DFT results

* single Ru atom adsorbed on Ru(0001) with 11.8 preadsorbed O atoms per nm², surface cell area 1.02 nm²: rev-vdW-DF2 q_Bader(ads) 0.77 e, work-function difference between the surface with and without the adsorbate -0.52 eV, highest harmonic wavenumber of the adsorbate 264 1/cm
* CCHCHC adsorbed on the Rh(111) surface: rev-vdW-DF2 q_Bader(ads) -0.60 e, adsorption-induced work function shift Δφ for a surface area of 1.01 nm² per adsorbate -0.47 eV, highest harmonic wavenumber of the adsorbate 3074 1/cm
* SiH2(NMe2)2 adsorbed on α-cristobalite SiO2(101) with 2.4 OSiMe3 and 2.4 OH per nm², coverage 0.61 per nm², intact: r²SCAN+rVV10 (remark: distant slab atoms move, so it may depend on the cell's size; one of several forms of this termination) total Bader charge summed over the adsorbate atoms, net of nuclear charge 0.07 e, E_vac(after adsorption) − E_vac(before adsorption) -0.07 eV
* SiMe3(OEt) adsorbed on Mo(110), with half a layer of O in threefold hollows (2×1), coverage 0.89 per nm², intact: r²SCAN+rVV10 (remark: at best metastable, as a reacted form is lower in r2SCAN+rVV10) total Bader charge summed over the adsorbate atoms, net of nuclear charge 0.02 e, ΔΦ_ads -1.03 eV
* Al(CH3CH(CH2)CH3)(iPr-amd) adsorbed on Al/Co-terminated CoAl(110), iPr-amd: N,N'-diisopropylacetamidinate: rev-vdW-DF2 q_Bader(ads) 0.39 e, adsorption-induced work function shift Δφ for a surface area of 1.6 nm² per adsorbate -1.10 eV, highest harmonic wavenumber of the adsorbate 3040 1/cm
* H2S adsorbed on fluorinated rutile TiO2(110), with 5.2 terminal F and 5.2 bridging F per nm², coverage 0.87 per nm², intact: r²SCAN+rVV10 (remark: the gap nearly closes, so it's sensitive to the cell and method; the surface is metastable, as it has a lower form) total Bader charge summed over the adsorbate atoms, net of nuclear charge 0.08 e, E_vac(after adsorption) − E_vac(before adsorption) -0.06 eV
* SiF4 adsorbed on Ir(211) precovered with 16.4 Si per nm², 1.09 nm² cell: rev-vdW-DF2 (remark: the surface itself rearranges; the layer rearranges into a lower form than its reference; the layer is metastable) q_Bader(ads) -0.06 e, work-function difference between the surface with and without the adsorbate -0.01 eV, highest harmonic wavenumber of the adsorbate 983 1/cm
* MoO(OH)/MoSi2(10-11) (hexagonal phase, Si termination): rev-vdW-DF2 q_Bader(ads) -1.46 e, adsorption-induced work function shift Δφ for a surface area of 1.07 nm² per adsorbate -0.42 eV, highest harmonic wavenumber of the adsorbate 3478 1/cm
* SiH2Cl adsorbed on the Cu(111) surface: rev-vdW-DF2 q_Bader(ads) -0.08 e, adsorption-induced work function shift Δφ for a surface area of 0.9 nm² per adsorbate 0.01 eV, highest harmonic wavenumber of the adsorbate 2126 1/cm
* CH3CH(CH3)NC(CH3)O adsorbed on the Co(0001) surface: rev-vdW-DF2 q_Bader(ads) -0.58 e, adsorption-induced work function shift Δφ for a surface area of 0.85 nm² per adsorbate -1.53 eV, highest harmonic wavenumber of the adsorbate 3058 1/cm
* NH3 on the α-Al2O3(1-102) facet, hydroxylated with 4.1 terminal and 4.1 bridging OH per nm², adsorbed without dissociation, 0.82/nm²: r²SCAN+rVV10 total Bader charge summed over the adsorbate atoms, net of nuclear charge 0.00 e, E_vac(after adsorption) − E_vac(before adsorption) -0.39 eV
* CoCp(CO)2 adsorbed on hydroxylated monoclinic HfO2(-111), with 2.3 terminal OH, 2.3 bridging OH and 2.3 H2O per nm², adsorbed without dissociation, 0.76/nm²: r²SCAN+rVV10 total Bader charge summed over the adsorbate atoms, net of nuclear charge 0.04 e, E_vac(after adsorption) − E_vac(before adsorption) -0.62 eV
* PH3 adsorbed on bare bixbyite-structured Y2O3(111), adsorbed without dissociation, 0.52/nm²: r²SCAN+rVV10 total Bader charge summed over the adsorbate atoms, net of nuclear charge -0.01 e, E_vac(after adsorption) − E_vac(before adsorption) -0.17 eV
* Hf(NEtMe)4 adsorbed on Si(111), with one CH3 on each top Si atom, adsorbed without dissociation, 0.65/nm²: r²SCAN+rVV10 total Bader charge summed over the adsorbate atoms, net of nuclear charge 0.00 e, E_vac(after adsorption) − E_vac(before adsorption) -0.01 eV
* SiI2CH3 on tetragonal WSi2(112) with Si termination: rev-vdW-DF2 q_Bader(ads) -0.13 e, adsorption-induced work function shift Δφ for a surface area of 1.24 nm² per adsorbate 0.02 eV, highest harmonic wavenumber of the adsorbate 3036 1/cm